Computed values

Q: What does HSE12 give for TiZnSi (space group Cmcm, orthorhombic)?
A: The calculated band gap is 0.00 eV.

Q: What does AM05 give for PtCdAgZn (space group P4mm, tetragonal) (remark: doubtful)?
A: The mean Fermi velocity is 8.322 10⁵ m/s.

Task: estimate the r²SCAN result for Fr2Mn2BrCl5 (space group Amm2, orthorhombic) (remark: not the ground state).
Answer: highest zone-centre vibration of the computed cell 269.1 cm⁻¹, largest spin moment on one atom 4.555 μB and energy of mixing from FrMnCl3 and FrMnBr3 in the P63/mmc structure 2.246 meV/atom

Q: What does LDA give for Ga2AlP2Sb (space group Cm, monoclinic)?
A: The volume is 22.4 Å³ per atom.

Task: estimate the MACE-MPA-0 (machine-learned potential) result for LaGaSe2 (space group Pm) (remark: without LO-TO splitting).
Answer: highest zone-center phonon 199 cm⁻¹

Task: estimate the HSE12s result for Ni2AgIn (space group P4/mmm, tetragonal).
Answer: calculated band gap 0.00 eV

Task: estimate the PBEsol result for Pb4S2SeTe (space group Cm, monoclinic).
Answer: lattice constant a 14.30 Å, lattice constant b 4.303 Å, lattice constant c 7.427 Å, density 8.110 g/cm³, mean distance to the nearest neighbour 3.000 Å and β of the conventional cell 99.79 °

Task: estimate the r²SCAN result for TiSiC2 (space group P-4m2, tetragonal) (-1.5% uniaxial strain along [110], other dimensions held).
Answer: mean distance to the nearest neighbour 1.932 Å, shortest distance from Ti to its first shell of neighbours 2.020 Å and longest distance from Ti to its first shell of neighbours 2.020 Å